[r2SCAN with spin–orbit coupling + Boltzmann transport with a constant mean free path] B2 MgTl (#221), r2SCAN structure (remark: not checked against measurements): three-axis average of the transverse orbital MR at a field-mean free path product of 100 T nm = 1.5 %, three-axis average of the transverse orbital MR at a field-mean free path product of 1000 T nm = 37 %, orbital magnetoresistance with field parallel to current (average of three axes, B times mean free path = 100 T nm) = 0.62 %, orbital magnetoresistance with field parallel to current (average of three axes, B times mean free path = 1000 T nm) = 12 %
[DD-RSH-CAM] GaN (gallium nitride), Cr at the Ga position (Cr_Ga): r_min(Cr–N), charge state q = +1 = 1.86 angstrom, off-center displacement of Cr (charge state +1) = 0.02 angstrom, r_min(Cr–N), charge state q = 0 = 1.95 angstrom, off-center displacement of Cr (charge state 0) = 0.06 angstrom, r_min(Cr–N), charge state q = -1 = 2.06 angstrom, off-center displacement of Cr (charge state -1) = 0.02 angstrom